Q: What does r²SCAN+rVV10 give for a (010) film of NbWMo (about 9 Å thick (on the ordered crystal's own axes))?
A: The DOS within ~0.2 eV of E_F is 0.794 states/eV per atom.

Task: estimate the MACE-MPA-0 (machine-learned potential) result for YCuZn2 in Fm-3m.
Answer: compression modulus 75 GPa

Q: What does GGA-PBE give for the (112̄0) surface plane of PbSnSb₂ in R3m (film thickness 6.2 Å)?
A: The calculated electronic band gap is 0.00 eV.

Q: What does LDA give for the (100) surface plane of SnPbSeTe in P4/nmm (film thickness 6.6 Å) (remark: doubtful: the gap is so narrow that the bands may be crossed or inverted)?
A: The calculated E_g (direct) is 0.388 eV.

Task: estimate the AM05 result for the (010) surface of TaW in Cmmm (13.8 Å film) (remark: doubtful: it includes the strain energy of another functional's geometry).
Answer: surface formation energy 3.02 J m⁻²

Task: estimate the GGA-PBEsol result for LaAu in Cmcm (ε_biaxial = -0.5%, strain plane (001)).
Answer: DOS within ~0.4 eV of E_F 0.823 states/eV per atom

Q: What does SCAN give for a neutral Sc vacancy (site 4 of 4) in YSc4In2N7 in Cm (28-atom cell) (remark: doubtful: the moment doesn't fit the electron count, so bands are partly filled on this k-mesh)?
A: The net magnetic moment of the simulation cell (spin only) is 2.74 μ_B and the maximum site-projected spin moment is 0.331 μ_B.

Q: What does HSE06@PBE give for MgZnSi₂N₄ in Pc?
A: The calculated largest energy gap near the Fermi level is 4.769 eV and the calculated energy of the lowest unoccupied state relative to the highest occupied state is 4.769 eV.

Task: estimate the GGA-PBEsol result for the (110) surface plane of TaWO₄ in I4₁md (film thickness 9.8 Å).
Answer: mean nearest-neighbour (NN) spacing 1.954 Å, vertical distance between the film's topmost and bottommost nuclei 10.08 Å and closest atom–atom distance 1.881 Å

Q: What does GGA-PBE give for Pb_In in hexagonal Sc₃In in P6₃/mmc (25% Pb doping)?
A: The a-axis lattice constant is 6.452 Å, the cell length c is 5.198 Å, the mean dopant-site bond length (CN = 12) is 3.216 Å and the volume change per atom is 0.540 %.

Task: estimate the GGA-PBEsol result for Mg_Zn (next to 5 Pt and 1 Zn) in Pt₃Zn₃Ge₂ in Pm (16.7% Mg doping).
Answer: DOS within ~0.4 eV of E_F 0.319 states/eV per atom

Q: What does GGA-PBE give for AgCu₂Al in Cmmm?
A: The DOS within ~0.4 eV of E_F is 0.279 states/eV per atom.

Task: estimate the GGA-PBEsol result for the (11-20) surface of ZrSiC2 in P3m1 (6.6 Å film).
Answer: calculated electronic band gap 0.23 eV

Q: What does GGA-PBE give for Bi_P (next to 2 Al and 2 Ga) in InGaAl₂P₄ in P4̄m2 (6.25% Bi doping)?
A: The a-axis lattice constant is 4.011 Å, the cell length c is 11.33 Å, the mean dopant-site bond length (CN = 4) is 2.652 Å and the volume change per atom is 2.854 %.

Task: estimate the GGA-PBEsol result for F_O (site 1 of 4) in zirconium titanate (ZrTiO₄) in C2/m (1-in-24 replacement).
Answer: ΔE_sub 0.29 eV

Q: What does LDA give for a neutral Zn interstitial in CdZnO2 in Cm (under +3% of biaxial strain in the (10-10) plane (on the ordered crystal's own axes), 36-atom cell, from the pure elements) (remark: doubtful: it includes the strain energy of another functional's geometry)?
A: The formation energy is -0.38 eV.